First-principles data

- Ti-for-Co substitution at the coincidence-site-lattice interface of CoSi₂(111) (Si-terminated) and TaN(0001) (WC-type, N-terminated), one solute atom per 0.86 nm², matched at 7:12 surface cells, rotated by 10.9°, TaN strained by -2.2% and -2.2%: r2SCAN (remark: not checked against measurements; an idealized interface, with no sites tried inside the TaN; a lower structure may exist; the clean interface may be only metastable) segregation energy from its most stable form, off the lattice sites beside an empty Co site, in bulk CoSi2 (negative if bound) (most stable site) -2.91 eV